Calculated properties

amorphous In-Zn oxide (In:Zn = 1:3), O atom (bonded to 1 In and 3 Zn at 2.00 to 2.31 Å), defect-free, quenched sample 6 by r²SCAN (remark: such values missed their lab check; a learned potential made the glass) -> ¹⁷O NMR quadrupolar coupling parameter C_Q -2.76 MHz, ηQ 0.33